Calculated properties

We ran hybrid DFT (HSE06) on a (100)-oriented surface of Ti5Sn (space group Cmmm) (film 8.0 angstroms in thickness) (remark: doubtful: it includes the strain energy of another functional's geometry) and found that its specific surface energy is 1.83 J m-2. When the point defect V_{Au}⁰ (site 4 of 7) in MnAu14Ge (space group Amm2) (32-atom host supercell) is calculated with DFT (r2SCAN), the density of electronic states g(E) within roughly 0.4 eV on either side of the Fermi level is 0.338 states/eV per atom, the near-EF spin polarization is -6.57 % and the maximum local spin moment is 4.391 Bohr magnetons. We ran HSE06+D3(BJ) on TaVSn2Se8 (space group P-1) (remark: doubtful: the cell and its end members may not have kept one structure) and found that its ΔH_mix relative to TaSnSe4 (C2/m) and VSnSe4 (C2/m) is -39.51 meV per atom. When a (100)-oriented surface of YFeF6 (space group C2/m) (film 5.2 angstroms in thickness) is calculated with DFT (LDA) (remark: doubtful: it includes the strain energy of another functional's geometry), the specific surface energy is 0.89 J m-2. When the point defect F_{i}⁰ in CsHPtF6 (space group C2) (36-atom host supercell) is calculated with DFT (r2SCAN), the largest host-atom relaxation distance is 1.743 Å. When MgZn4Se4Te (space group Cm) is calculated with PET-OMAD-S (machine-learned potential) (remark: without LO-TO splitting), the top zone-centre optical mode is 285 cm⁻¹. When the point defect Mg_{Si} in silicon(IV) oxide (space group P6322) (x_Mg = 8.33%) is calculated with DFT (r2SCAN), the total spin moment per cell is 2 Bohr magnetons and the maximum local spin moment is 0.379 Bohr magnetons. When a (110)-oriented surface of Zr3Te (space group P4/mmm) (film 10.5 angstroms in thickness) is calculated with r²SCAN+D3(BJ)-ATM, the density of electronic states g(E) within roughly 0.2 eV on either side of the Fermi level is 0.994 states/eV per atom. When Re substituting for Fe (site 1 of 2) in Fe3O4 (space group Amm2) (1 in 18) is calculated with DFT (r2SCAN), the density of electronic states g(E) within roughly 0.4 eV on either side of the Fermi level is 0.343 states/eV per atom, the near-EF spin polarization is -12.70 %, the total spin moment per cell is 1.236 Bohr magnetons and the maximum local spin moment is 3.797 Bohr magnetons. When the point defect B_{C} (next to 4 Ge) in SnGe5C2 (space group Cm) (1 of 8 replaced) is calculated with hybrid DFT (HSE06), the density of electronic states g(E) within roughly 0.4 eV on either side of the Fermi level is 0.063 states/eV per atom. We ran DFT-PBEsol on PdCuZnAl (space group F-43m) and found that its bulk modulus is 152 GPa. When a nanosheet of Te2As2S (space group P-1) (1L nanosheet) is calculated with HISS, the IP is 5.64 eV.